MgRu2Sn (No. 225)
functional: r2SCAN + SOC
orbital moment μ_L of Ru for spins parallel to the a axis: 0.035 Bohr magnetons